[HISS] LaErAg2Si2 (space group P-3m1, No. 164): electronic DOS in a window of about ±0.2 eV centered on the Fermi energy = 0.184 states/eV per atom, DOS spin polarization near E_F = 18.14 %, largest local spin magnetic moment μ_spin = 3.031 Bohr magnetons
[rMS-RPBEl] Hf3Zr5Zn2 (space group Amm2, No. 38): electronic DOS in a window of about ±0.2 eV centered on the Fermi energy = 1.059 states/eV per atom
[rVV10] Nb2Se (space group P4/nmm), +1% biaxial strain in the (001) plane: electronic DOS in a window of about ±0.2 eV centered on the Fermi energy = 0.662 states/eV per atom, E_strain = 3.562 meV atom⁻¹, mean in-plane stress σ_∥ (positive = tensile) = 2.933 GPa
[PBEsol] B2Sb3N4P (space group I-4m2, No. 119): electronic DOS in a window of about ±0.2 eV centered on the Fermi energy = 0.329 states/eV per atom
[r2SCAN-L] Ti3MoN4 (space group R-3m), +2% biaxial strain in the (0001) plane: electronic DOS in a window of about ±0.2 eV centered on the Fermi energy = 0.507 states/eV per atom
[PBEsol] MnFePt2Ni4 (space group Pmm2, No. 25), (001) in-plane biaxial strain of +1.6%: electronic DOS in a window of about ±0.2 eV centered on the Fermi energy = 0.839 states/eV per atom, DOS spin polarization near E_F = -21.10 %, largest local spin magnetic moment μ_spin = 3.376 Bohr magnetons, E_strain = 5.075 meV atom⁻¹, mean in-plane stress σ_∥ (positive = tensile) = 4.144 GPa
[r2SCAN+rVV10] Au3InSn2 (space group P4mm, No. 99): electronic DOS in a window of about ±0.2 eV centered on the Fermi energy = 0.441 states/eV per atom
[M11-L] A15 Ti3Pt: electronic DOS in a window of about ±0.2 eV centered on the Fermi energy = 1.301 states/eV per atom